First-principles data

gaseous AsCl2(NH2) | PBE0-D3(BJ) | shortest As-Cl bond in the coordination sphere of the central atom 2.174 Å | max. As-Cl bond length (central atom to ligand) 2.213 Å | central-atom-to-ligand As-N distance 1.812 Å | IAO atomic charge at the As center 0.89 e | net Bader charge on the As center 1.45 e